Calculated properties

## MgSiO2I2 (Pmm2)
DFT-LDA results
density of states within about 0.2 eV of the Fermi level: 0.177 states/eV per atom

## Ga3AlAs4 (Amm2)
MACE-MPA-0 (machine-learned potential) results
lowest optical phonon at the zone centre (negative if imaginary): 60.09 cm⁻¹